Compound, Space group, Functional, Smallest principal effective mass of holes [m_e], Hole effective mass in the heaviest direction [m_e], Absolute VBM offset between spin channels [eV], Splitting between the top two valence bands at the VBM [eV]
Cu2MgSnSe4 (copper magnesium tin selenide), "I-4, tetragonal", r2SCAN+rVV10, 0.89, 0.89, 0.00, 0.03
SnTeS, P21/c, r2SCAN+rVV10, 0.39, 6.29, 0.00, 0.31